Calculated properties

| Compound | Space group | Case | Method | Remark | Formation energy [eV/atom] | measured |
|---|---|---|---|---|---|---|
| YHg | R-3m | - | WC | - | -0.44 | - |
| CrFeP2 | #164 | - | optB88-vdW | doubtful: it includes the strain energy of another functional's geometry | -0.43 | - |
| ordered Cu3Sn0.5Ge0.5 | #25 | - | DFT-PBE | doubtful: it includes the strain energy of another functional's geometry | 0.03 | - |
| ordered Hg0.25Zn0.75S0.75Te0.25 | #8 | - | SevenNet-l3i5 (machine-learned potential) | - | -0.50 | - |
| HfMoN2 | #164 | 8% unlike-species pairs, P-3m1 ordering | PET-OMat-S (machine-learned potential) | - | -0.89 | - |
| In2GeS | #160 | - | DFT-PBEsol | doubtful: it includes the strain energy of another functional's geometry | -0.13 | - |
| LiCaGa | #187 | - | DFT-PBEsol | - | -0.26 | - |
| magnesium silicon nitride | #166 | - | AM05 | - | -1.18 | - |
| GaAl2AsSb2 | #6 | - | SCAN | doubtful: it includes the strain energy of another functional's geometry | -0.28 | - |
| ordered Ge0.5Si0.5O2 | #113 | - | DFT-PBE | - | -2.06 | - |
| Pb2HfTaO6 | #225 | - | DFT-PBEsol | - | -2.38 | - |
| PbMgSeTe | #160 | - | vdW-DF | - | -0.81 | - |
| BiGaSe2Te | #156 | - | DFT-r2SCAN | doubtful: it includes the strain energy of another functional's geometry | -0.34 | - |
| stishovite (silicon(IV) oxide) | #136 | - | DFT-PBEsol | doubtful: it includes the strain energy of another functional's geometry | -2.72 | formation enthalpy -874.4 kJ/mol (stishovite, 298 K) |
| Na6MnTe4 | P63mc | spins ferromagnetic | SCAN | doubtful: it includes the strain energy of another functional's geometry | -0.98 | - |
| ScCu3Al2O6 | C2/m | - | DFT-r2SCAN | - | -2.36 | - |
| Pd3Co3Si2 | #47 | - | BLYP | - | -0.06 | - |
| CdSnH3F3 | #47 | - | DFT-PBE | doubtful: it includes the strain energy of another functional's geometry | -0.92 | - |
| Sr2PbSnF8 | #99 | - | PBE+D3(BJ) | - | -3.10 | - |
| Al5P2As3 | Imm2 | - | PET-MAD-S 1.6+D3(BJ) (machine-learned potential) | - | -0.64 | - |
| Pb2SnTiO6 | P4mm | - | DFT-r2SCAN | doubtful: it includes the strain energy of another functional's geometry | -2.14 | - |
| lithium aluminium chloride | #112 | - | PET-OMat-S (machine-learned potential) | - | -1.86 | - |
| MgSn2O4 | Imma | - | DFT (LDA) | - | -2.09 | - |
| ZrSeTe | - | ultrathin sheet | DFT-PBE | - | -1.12 | - |
| Li2PbPAs | P4mm | - | PET-OMAD-S (machine-learned potential) | - | -0.09 | - |
| Li2MgTa2O7 | #139 | - | DFT-PBEsol | - | -2.61 | - |
| germanous oxide | #64 | - | SevenNet-0 (machine-learned potential) | doubtful: it includes the strain energy of another functional's geometry | -1.09 | GeO (phase not stated): formation enthalpy -254.98 kJ/mol (298 K) |
| ordered Mg0.5Cd0.5SnO2 | #38 | - | PBE+D3(BJ) | doubtful: it includes the strain energy of another functional's geometry | -1.44 | - |
| YGe2SbTe5 | #156 | - | DFT-PBE | doubtful: it includes the strain energy of another functional's geometry | -0.46 | - |
| PbSi2Ge3 | C222 | - | PET-MAD-S 1.6 (machine-learned potential) | - | 0.15 | - |
| Au2Ge2Se5 | #164 | - | PET-OMat-S (machine-learned potential) | - | -0.05 | - |
| Ni4TiAl3 | Im-3m | - | DFT-PBEsol | - | -0.60 | - |